Computed values

Q: What does r2SCAN+rVV10 give for Ni(111) slab, initially bare, with H surface coverage of 1.6 atoms per square nanometre (0.62 nm² supercell) (remark: from a provisional projection)?
A: The mean H-Ni ICOHP (added H bonded to 3 Ni, in an fcc hollow) is -1.48 eV and the mean H-Ni bond order ICOBI (added H bonded to 3 Ni, in an fcc hollow) is 0.20.